PET-OMAD-S (machine-learned potential) gives Sn4Cu3Au4Pd (space group #12) (+0.8% uniaxial deformation along [010]) an energy relative to the unstrained cell of 0.278 meV/atom and a uniaxial stress, positive in tension of 0.677 GPa.
PBE+D3(BJ) predicts that ordered MoS1.5Se0.5 (space group #156) (-3% biaxial strain parallel to (0001)) has a hole mass (harmonic mean over directions) of 1.025 m_e, an energy relative to the unstrained cell of 29.38 meV/atom and a mean in-plane stress, positive in tension of -8.995 GPa.